Simulation summary

* gaseous WCl(NH2), name: amidochlorotungsten: binary-encounter-Bethe (BEB) theory on G0W0 levels//ωB97X-D3(BJ) (remark: not checked against measurements; a ground state's spin is unsure) kiz (Maxwellian, Te = 2 eV) 8.2e-16 m³/s, kiz (Maxwellian, Te = 3 eV) 5.1e-15 m³/s, kiz (Maxwellian, Te = 5 eV) 2.6e-14 m³/s, kiz (Maxwellian, Te = 10 eV) 1.1e-13 m³/s
* gaseous Lu(OH), name: hydroxolutetium: binary-encounter-Bethe (BEB) theory on G0W0 levels//ωB97X-D3(BJ) (remark: not checked against measurements) kiz (Maxwellian, Te = 2 eV) 1.7e-15 m³/s, kiz (Maxwellian, Te = 3 eV) 7e-15 m³/s, kiz (Maxwellian, Te = 5 eV) 2.5e-14 m³/s, kiz (Maxwellian, Te = 10 eV) 7.9e-14 m³/s